Computed values

| Compound | System | Functional | Remark | Binding energy Eb of the chlorine 2p3/2 level with respect to the vacuum level of the surface without adsorbates (calibrated to one measured line) [eV] |
|---|---|---|---|---|
| hydroxylated monoclinic HfO2(-111) slab carrying 2.3 terminal OH groups, 2.3 bridging OH groups and 2.3 H2O molecules per square nanometer of surface | Cl atom (bonded to Hf; one of 2 alike) of intact adsorbed HfCl4, areal coverage of 0.76 per square nanometer | HSE06 ΔSCF on r²SCAN+rVV10 geometries | its lab check passed, but had no case like this; a bond of the surface opens | 203.21 |